Calculations on substitutional Cd on the C site (Cd_C) in zinc-blende carborundum (defects of charge +4 at 1 × 10²⁰ cm⁻³, no scattering by free electrons or holes) with PBEsol (partly with r²SCAN force constants) + T-matrix and Boltzmann transport (remark: the same calculation in r2SCAN missed its lab check on dopants that give free carriers; the defect's scattering is probably a little low; from a small supercell, whose images affect the defect strongly) yield a κL reduction at 300 K of 69 % and a thermal resistivity increment ΔW (300 K) of 4.6 m K/kW.